First-principles data

crystal & system & functional & remark & result \\
\hline
Cl_Pd defect 2.3 Å below the Pd(111) surface & - & rev-vdW-DF2 & - & height of Cl relative to the top atomic plane of the clean surface -2.55 angstrom; Δr(Cl) relative to the lattice site 0.29 angstrom; minimum Cl–Pd interatomic distance 2.56 angstrom; Cl Bader charge -0.31 e; largest shift in a host atom's position 0.05 angstrom \\
Cl in place of one Ru atom 1.3 Å below the Al-terminated RuAl(100) surface & - & rev-vdW-DF2 & metastable, as the impurity lies over 1 eV lower away from the site & height of Cl relative to the top atomic plane of the clean surface -1.56 angstrom; Δr(Cl) relative to the lattice site 0.64 angstrom; minimum Cl–Al interatomic distance 2.32 angstrom; minimum Cl–Ru interatomic distance 2.51 angstrom; Cl Bader charge -0.90 e; largest shift in a host atom's position 0.45 angstrom \\
Cl in place of one Si atom 3.3 Å below the Ni/Si-terminated NiSi(010) surface & axes b < a < c & rev-vdW-DF2 & - & height of Cl relative to the top atomic plane of the clean surface -3.26 angstrom; Δr(Cl) relative to the lattice site 0.22 angstrom; minimum Cl–Ni interatomic distance 2.24 angstrom; Cl Bader charge -0.51 e; largest shift in a host atom's position 0.21 angstrom \\
Cl in place of one Ir atom 1.8 Å below the Ir(100) surface & - & rev-vdW-DF2 & the real surface reconstructs, unlike this one; metastable, as the impurity lies over 1 eV lower away from the site & height of Cl relative to the top atomic plane of the clean surface -2.18 angstrom; Δr(Cl) relative to the lattice site 0.60 angstrom; minimum Cl–Ir interatomic distance 2.34 angstrom; Cl Bader charge -0.24 e; largest shift in a host atom's position 0.13 angstrom \\
interstitial chlorine just below the silicon-terminated (112) surface of tetragonal MoSi₂ & 1.2 Cl atoms/nm², most stable site 2.15 to 4.3 Å deep & rev-vdW-DF2 & metastable, as a structure with a displaced host atom lies over 1 eV lower & height of Cl relative to the top atomic plane of the clean surface -4.20 angstrom; minimum Cl–Mo interatomic distance 2.22 angstrom; minimum Cl–Si interatomic distance 2.22 angstrom; Cl Bader charge -1.11 e \\
Cl_Mo defect 4.4 Å below the Mo(110) surface & - & rev-vdW-DF2 & - & height of Cl relative to the top atomic plane of the clean surface -4.70 angstrom; Δr(Cl) relative to the lattice site 0.42 angstrom; minimum Cl–Mo interatomic distance 2.46 angstrom; Cl Bader charge -0.74 e; largest shift in a host atom's position 0.09 angstrom \\